{"formula": "amorphous In-Ga oxide (In:Ga = 1:5)", "case": "O atom (bonded to 1 In and 2 Ga; to 3 Ga without the defect; 3.51 Å from the defect) at interstitial H (charge -1; as H on metal; nearest metals Ga at 1.5 Å, Ga at 2.7 Å, Ga at 2.9 Å, In at 3.2 Å and Ga at 3.3 Å)", "xc": "r²SCAN", "remark": "such values missed their lab check; a learned potential made the glass; usually not the lowest form at this charge; includes a lasting rearrangement of the glass", "¹⁷O quadrupolar coupling constant C_Q [MHz]": 6.28, "electric-field-gradient (EFG) asymmetry η": 0.59}
{"formula": "bixbyite indium oxide", "sg": "No. 206", "case": "Mo on the In site, C2-symmetric In site, charge +2, 1 unpaired electron, no free-carrier scattering, 1e20 defects/cm³", "xc": "PBEsol (partly with r²SCAN force constants) + T-matrix and Boltzmann transport", "remark": "the same calculation in r2SCAN missed its lab check on dopants that give free carriers; the defect's scattering is probably a little low; leaves out scattering by the defect's spin or reorientation; the force constants are rough; sensitive to a small gap between the defect's levels", "suppression of the phonon thermal conductivity at room temperature [%]": 12, "thermal resistivity increment ΔW (300 K) [m K/kW]": 11}
{"formula": "hydroxylated wurtzite ZnO(0001) (5.6 bridging OH/nm²)", "case": "C atom (in C2H5Zn; bonded to 2 H, C and Zn) of reacted ZnEt2 (split into C2H5Zn (on O) and C2H5 (on Zn)), coverage 0.92 per nm²", "xc": "r²SCAN ΔSCF on r²SCAN+rVV10 geometries", "remark": "not checked against measurements; the slab has an unscreened polarization field; other products may be lower", "ΔEB(C 1s) vs. C bonded to 2 H, C and Zn in the free ZnEt2 molecule [eV]": -2.55, "C 1s CLS initial-state part vs C with 2 H, C and Zn neighbours in gaseous DEZn [eV]": -1.54, "final-state (screening) part of the C 1s shift (relative to C bonded to 2 H, C and Zn in gaseous ZnEt2) [eV]": -1.01}
{"formula": "amorphous In-Ga mixed oxide with a molar In-to-Ga ratio of 1:2", "case": "O atom (bonded to 1 In and 3 Ga; 2.62 Å from the defect) at interstitial H (charge +1; as a hydroxyl; nearest metals Ga at 2.3 Å, In at 2.4 Å, In at 2.6 Å, Ga at 2.7 Å and In at 2.9 Å)", "xc": "r²SCAN", "remark": "such values missed their lab check; a learned potential made the glass", "¹⁷O quadrupolar coupling constant C_Q [MHz]": 2.05, "electric-field-gradient (EFG) asymmetry η": 0.26}
{"formula": "freestanding Hf0.5Zr0.5O2 membrane with (111) faces and 6 cation layers, derived from the polar oIII polymorph (Pca2_1)", "case": "polar axis c, Hf and Zr in alternate planes, with 1 × (OH⁻ added on the positive face and H⁺ added on the negative face), doped with 2 La for Hf and 1 O vacancy per 45 Å² cell, dopants in the outermost cation layer at the polarization's negative face", "xc": "r²SCAN+rVV10", "remark": "not checked against measurements", "mean CN_eff(La)": 6.35, "average bond length d_avg at the La site [Å]": 2.423, "average Bader effective charge of La [e]": 2.15, "min. La–La pair distance [Å]": 3.60, "shortest La–V_O distance [Å]": 3.46, "average change in bond vectors far from the dopants [Å]": 0.01}
{"formula": "gaseous Mo(PMe3)", "case": "name: (trimethylphosphine)molybdenum", "xc": "binary-encounter-Bethe (BEB) theory on G0W0 levels//ωB97X-D3(BJ)", "remark": "not checked against measurements; a ground state's spin is unsure", "Maxwellian electron-impact ionization rate coefficient at Te = 2 eV [m³/s]": 4.8e-15, "Maxwellian electron-impact ionization rate coefficient at Te = 3 eV [m³/s]": 1.8e-14, "Maxwellian electron-impact ionization rate coefficient at Te = 5 eV [m³/s]": 6.3e-14, "Maxwellian electron-impact ionization rate coefficient at Te = 10 eV [m³/s]": 2.1e-13}
{"formula": "Si(100)-(2×1) slab with one OH at the same end of every dimer in a row and one H at the opposite end", "case": "Al atom (in C6H19AlN3; bonded to 3 N, and to O of the surface) of reacted Al(NMe2)3 (turned into C6H19AlN3 (with H from the slab, on O)), coverage 0.85 per nm²", "xc": "HSE06 ΔSCF on r²SCAN+rVV10 geometries", "remark": "its lab check passed, but had no case like this; the surface is metastable, as it has a lower form; its calibration, in a metal, may not carry over; other products may be lower", "BE(Al 2p3/2) relative to E_vac of the surface prior to adsorption (single-line experimental calibration) [eV]": 77.94}
{"formula": "Re4 cluster on Cu(100)", "case": "unreacted with the surface", "xc": "RPBE", "remark": "the same calculation in r2SCAN+rVV10 missed its lab check; the heaped form may be barely stable, or a saddle", "energy change on going from the flat-lying to the heaped or upright form [eV]": 1.66}